Computed values

LiSrGaN2 in C2/m was studied in r2SCAN, where its ratio of bulk to shear moduli (K/G) equals 1.48, its longitudinal wave speed c_L equals 6.07 km/s, its sound velocity v_T (shear mode) equals 3.62 km/s, its average elastic wave velocity v_m equals 4.01 km/s, its θ_D equals 508 K and its minimum lattice thermal conductivity equals 1.3 W m⁻¹ K⁻¹.
Nb2RhAl3 in P63/mmc was studied in r2SCAN, where its density of states at the Fermi energy equals 0.61 per eV per atom.
GaMn₄Ta₃ in P4/mmm was studied in r2SCAN, where its interband contribution to ε_2 at 3 eV equals 21 and its interband contribution to ε_2 at 5 eV equals 13.
Within r2SCAN+rVV10, Bi₂I₃SbSr₆ in C2/m is found to have a formation energy of -1.50 eV atom⁻¹.
Within r2SCAN, RuSeSn in P2₁/c is found to have an unscreened Drude plasma energy of 2.59 eV, a lowest bare plasma energy over all polarisations of 2.13 eV, a lowest plasmon energy of 18.86 eV, a fraction of incident sunlight absorbed by an opaque specimen of 53 %, a visible transmittance T_vis at a film thickness of 10 nm of 28 % and a bandwidth of hyperbolic dispersion of 0.00 eV.
MoTe₄W in Cmm2 was studied in r2SCAN shifted to the HSE06 gap with spin–orbit coupling, where its RI at 589 nm (along a) equals 4.92, its real part of the refractive index for E ∥ b at 589 nm equals 3.75 and its n (E ∥ c, λ = 589 nm) equals 4.77.
Within r2SCAN, HgZnS2 in Cm is found to have a C44 of 29.5 GPa, a C55 of 24.3 GPa, a C66 of 16.9 GPa, a C15 of 2.3 GPa, a C25 of 7.1 GPa and a C35 of -10.9 GPa.
Ag₂O₄S in I4̄2m was studied in r2SCAN, where its electric field gradient (EFG) V_zz at oxygen nuclei equals 13.6 ×10²¹ V/m², its EFG asymmetry parameter η at the O site equals 0.35, its magnitude of e²qQ/h at the O site equals 8.44 MHz and its frequency of the uppermost O NQR line equals 2.48 MHz.
At₃CsV in P6₃/mmc was studied in r2SCAN+rVV10, where its separation of the two highest valence bands in the VBM spin channel equals 0.00 eV.
TaW7 in R-3m was studied in r2SCAN (remark: metallic, and in good metals electrons carry most of the heat), where its ratio of bulk to shear moduli (K/G) equals 2.11, its longitudinal wave speed c_L equals 5.14 km/s, its sound velocity v_T (shear mode) equals 2.77 km/s, its average elastic wave velocity v_m equals 3.09 km/s, its θ_D equals 365 K and its minimum lattice thermal conductivity equals 0.93 W m⁻¹ K⁻¹.
AlBS3 in Cmc21 was studied in r2SCAN+rVV10, where its rigidity modulus equals 33.5 GPa, its Young's modulus E equals 82.4 GPa, its transverse contraction ratio equals 0.23, its mass per unit volume equals 2.66 g cm⁻³, its bulk modulus under hydrostatic loading equals 37.4 GPa and its A^U equals 7.1.
Within r2SCAN+rVV10, Cu₂O₇Se₂ in Pba2 is found to have a conduction-band effective mass of 1.50 m_0.
Within r2SCAN, CaCu in Pnma is found to have a ρ × λ (worst axis) of 23.9 ×10⁻¹⁶ Ω m².
Au₂Ni₇ in P3̄1m was studied in r2SCAN, where its mean Bader effective charge Q_B of Ni equals 0.12 e and its mean Bader effective charge Q_B of Au equals -0.40 e.
Cu₂TaZn₃ in P4/mmm was studied in r2SCAN, where its computed E_g (with SOC) equals 0.00 eV.
AgCdF₆ in P1̄ was studied in r2SCAN, where its minimum Ag–F interatomic distance equals 1.93 Å and its minimum Cd–F interatomic distance equals 2.14 Å.
FeNiZn2 in P4/mmm was studied in r2SCAN, where its electric field gradient (EFG) V_zz at zinc nuclei equals -2.47 ×10²¹ V/m², its EFG asymmetry parameter η at the Zn site equals 0.00, its magnitude of e²qQ/h at the Zn site equals 7.28 MHz and its frequency of the uppermost Zn NQR line equals 2.18 MHz.
Within r2SCAN, Ca2Pt4Ge3Bi in P-4m2 is found to have a magnitude of e²qQ/h at the Bi site of 338 MHz and a frequency of the uppermost Bi NQR line of 56.3 MHz.
Within r2SCAN, CuHO₅SrV in P2₁2₁2₁ is found to have a band-gap shift per unit pressure of -68.6 meV/GPa, a computed hydrostatic deformation potential of the gap (dE_g/dlnV) of 4.86 eV, a computed logarithmic volume derivative of the minimum direct bandgap of 4.86 eV, a relative change in magnetic moment per unit volumetric strain, (dM/M)/(dV/V) of 0.12 and a bulk modulus under hydrostatic loading of 70.8 GPa.
Cs₃PaSe₃ in C2/m was studied in r2SCAN+rVV10, where its Pa–Pa nearest-neighbor distance equals 2.60 Å, its minimum Pa–Se interatomic distance equals 2.76 Å and its minimum Cs–Se interatomic distance equals 3.39 Å.
The 189Os Mössbauer effect in BaF₆Os in R3̄ was studied in r2SCAN, where its Os isomer shift relative to a ¹⁸⁹Ir source equals 1.47 mm/s.
YMgSn2 in I-42m was studied in r2SCAN, where its reflectivity (450 nm) equals 61 %, its reflectivity (550 nm) equals 59 %, its reflectivity (633 nm) equals 59 % and its reflectivity (650 nm) equals 59 %.
Within r2SCAN, AgPt(SO4)2 in C2/m is found to have a number of 4d electrons per silver atom in filled states of 9.9, an occupied Ag 4d band center relative to the valence band maximum of -1.09 eV, a number of 5d electrons per platinum atom in filled states of 8.0, an occupied Pt 5d band center relative to the valence band maximum of -2.91 eV, a number of 3p electrons per sulfur atom in filled states of 1.3 and an occupied S 3p band center relative to the valence band maximum of -7.46 eV.
Within r2SCAN shifted to the HSE06 gap, RuSe₄W₂ in P1̄ is found to have a 589 nm index of refraction with vibration direction nearly normal to (001) of 3.30, an index of refraction at 25° to the a-axis for a wavelength of 589 nm of 3.88 and a refractive index at 589 nm in a direction 30° from the b axis of 4.72.